Simulation summary

Crystal & Symmetry & Theory & Formation enthalpy [eV/atom] \\
\hline
SrAg2Te2 & P-3m1 & DFT-PBEsol & -0.71 \\